DFT results

Crystal	Space group	Theory	Density of states within about 0.4 eV of the Fermi level [states/eV per atom]
HfNb3Pt8	Immm	r2SCAN	0.366